Simulation summary

BiSeBr (P6_3mc) by vdW-DF-cx → formation energy from the elements -0.73 eV/atom
argyrodite Li6PO5Cl by SOGGA → formation energy from the elements -2.20 eV/atom
Hf2TiTe6 (C2/m) by r²SCAN+rVV10 → formation energy from the elements -0.92 eV/atom
NbB3 (R-3m) by MACE-MPA-0 (machine-learned potential) → formation energy from the elements -0.43 eV/atom
Cu4SnSb (P4/mmm) by HSE06 → formation energy from the elements 0.05 eV/atom
Sc3TiZn4 (P4/mmm) by PBEsol → formation energy from the elements -0.32 eV/atom
CsCaLaCl6 (P312) by PET-MAD-S 1.6 (machine-learned potential) → formation energy from the elements -2.66 eV/atom
SrZnC2O6 (R-3) by mBEEF (remark: doubtful: it includes the strain energy of another functional's geometry) → formation energy from the elements -2.07 eV/atom